DFT results

[r²SCAN linear response] BiFe₃O₆ (space group R3): spin-wave stiffness D from linear response = 551 meV Å²